Simulation summary

| formula | space group | functional | result | experiment |
|---|---|---|---|---|
| h-barium titanate | - | HSE | calculated minimum direct band gap 3.32 eV | BaTiO3 (tetragonal, P4mm): smallest direct gap = 3.13 eV (single crystal, 298 K, from k^2 extrapolation, optical absorption edge) |
| tetragonal La2NiO4 | P42/ncm | r²SCAN | calculated minimum direct band gap 2.07 eV | - |
| monoclinic ordered BeSnAs1.5P0.5 | C2 | HSE | calculated minimum direct band gap 1.51 eV | - |
| rhombohedral Zn3InAlO6 | R3m | HSE | calculated minimum direct band gap 3.10 eV; calculated band gap with SOC 3.09 eV | - |